amorphous GaZnO_x (Ga/Zn = 1/2), O atom (bonded to 4 Zn; 3.90 Å from the defect) at interstitial H (charge +1; as a hydroxyl; nearest metals Ga at 2.4 Å, Zn at 2.5 Å, Zn at 2.5 Å, Zn at 2.6 Å and Zn at 2.8 Å) by HSE06 on r2SCAN geometries (remark: such values missed their lab check; a learned potential made the glass; includes a lasting rearrangement of the glass) -> C_Q (e²qQ/h) of ¹⁷O 4.05 MHz
amorphous phase of In-Ga-Zn-O with 4:1:1 cation stoichiometry, O atom (bonded to 3 In and 1 Zn; 3.80 Å from the defect) at an O vacancy holding one H (charge +1; as H on metal; the missing O was bonded to 3 In and 1 Zn; nearest metals Zn at 1.9 Å, In at 2.1 Å, In at 2.2 Å, In at 2.4 Å and In at 3.6 Å) by LAK on r2SCAN geometries (remark: such values missed their lab check; a learned potential made the glass) -> C_Q (e²qQ/h) of ¹⁷O -2.53 MHz
amorphous InZnO_x (In/Zn = 2/1), O atom (bonded to 4 In; 3.04 Å from the defect) (the higher in coupling of 2 such) at an O vacancy holding two H (charge +2; as one H on metal and a hydroxyl; the missing O was bonded to 4 In; nearest metals In at 2.1 Å, In at 2.2 Å, In at 2.7 Å, In at 3.1 Å and In at 3.5 Å) by HSE06 on r2SCAN geometries (remark: such values missed their lab check; a learned potential made the glass) -> C_Q (e²qQ/h) of ¹⁷O -2.43 MHz
amorphous phase of In-Ga-Zn-O with 2:1:1 cation stoichiometry, O atom (bonded to 2 In, 1 Ga and 1 Zn at 1.87 to 2.59 Å), defect-free, quenched sample 7 by r2SCAN (remark: such values missed their lab check; a learned potential made the glass) -> C_Q (e²qQ/h) of ¹⁷O -2.84 MHz, electric-field-gradient (EFG) asymmetry η 0.11
amorphous InGaZnO4, O atom (bonded to 2 In and 1 Ga; 3.60 Å from the defect) at interstitial H (charge -1; as H on metal; nearest metals Zn at 1.7 Å, In at 2.1 Å, Zn at 2.9 Å, Ga at 3.0 Å and In at 3.2 Å) by HSE06 on r2SCAN geometries (remark: such values missed their lab check; a learned potential made the glass; usually not the lowest form at this charge; includes a lasting rearrangement of the glass) -> C_Q (e²qQ/h) of ¹⁷O 4.78 MHz
amorphous InGaO_x (In/Ga = 1/1), O atom (bonded to 4 In; 3.03 Å from the defect) at an O vacancy (charge 0; the missing O was bonded to 3 In and 1 Ga; nearest metals Ga at 1.8 Å, In at 1.8 Å, In at 2.2 Å, In at 2.5 Å and Ga at 3.3 Å) by r2SCAN (remark: such values missed their lab check; a learned potential made the glass) -> C_Q (e²qQ/h) of ¹⁷O 4.70 MHz, electric-field-gradient (EFG) asymmetry η 0.19
amorphous In-Ga-Zn oxide (In:Ga:Zn = 1:1:2), O atom (bonded to 1 In, 1 Ga and 1 Zn; 2.82 Å from the defect) at an O vacancy holding two H (charge 0; as two H on metals; the missing O was bonded to 2 In and 2 Zn; nearest metals Zn at 1.8 Å, In at 2.2 Å, In at 2.4 Å, Zn at 3.0 Å and Ga at 3.4 Å) by LAK on r2SCAN geometries (remark: such values missed their lab check; a learned potential made the glass) -> C_Q (e²qQ/h) of ¹⁷O 2.82 MHz
amorphous GaZnO_x (Ga/Zn = 5/1), O atom (bonded to 3 Ga; 3.48 Å from the defect) at interstitial H (charge -1; as a hydroxyl; nearest metals Zn at 2.4 Å, Ga at 2.4 Å, Ga at 2.9 Å, Ga at 3.1 Å and Ga at 3.6 Å) by HSE06 on r2SCAN geometries (remark: such values missed their lab check; a learned potential made the glass; metals trap two of the electrons, and in HSE06 such forms are almost never as stable as charge +1; includes a lasting rearrangement of the glass) -> C_Q (e²qQ/h) of ¹⁷O 5.43 MHz